DFT results

According to r²SCAN+rVV10, a free-standing (110) slab of cubic (Fm-3m) HfO2 with 8 cation layers (with 2 H2O taken up on each face per 36 Å² cell) (remark: this method missed its lab check; the film left that phase as it relaxed, and what it became depends on the search; rough, as the bare film leaves this phase) has a [E(slab + n H2O) − E(bare slab) − n E(H2O)]/n of -2.143 eV.
At the PBEsol on r²SCAN+rVV10 geometries level, a freestanding (100)-oriented tetragonal ZrO2 (P42/nmc) thin film with a thickness of 8 cation layers (indexed on a 3.6 × 3.6 × 5.2 Å cell, with 1 × (O replaced by NH) on each face per 37 Å² cell) (remark: not checked against measurements; it may have no barrier to the lower form; rough, as the bare film leaves this phase; only metastable) shows a surface functionalization energy per O replaced by NH (from the bare film, reactant NH3, byproduct H2O, negative if downhill) of 1.534 eV.
At the LDA on r²SCAN+rVV10 geometries level, a freestanding (112)-oriented tetragonal Hf0.5Zr0.5O2 (P42/nmc) thin film with a thickness of 8 cation layers (indexed on a 3.6 × 3.6 × 5.2 Å cell, Hf and Zr in alternate planes, with 3 × (O replaced by NH) on each face per 37 Å² cell) (remark: not checked against measurements; rough, as the bare film leaves this phase) shows a surface functionalization energy per O replaced by NH (from the bare film, reactant NH3, byproduct H2O, negative if downhill) of 0.951 eV.